Calculated properties

| Crystal | Symmetry | Case | Functional | Vacancy-induced Δμ$_{tot}$ [μ_B] |
|---|---|---|---|---|
| Pt3 Ti1 | P6$_{3}$/mmc, #194 | neutral Ti-site vacancy | r²SCAN | 0.00 |
| Sr$_{2}$AlNbO$_{6}$ (strontium aluminum niobate) | Fm$\bar{3}$m, #225 | neutral O-site vacancy | PBEsol | 0.00 |
| Sr2MnO4 | I4/mmm | neutral O vacancy | r2SCAN+U | 0.00 |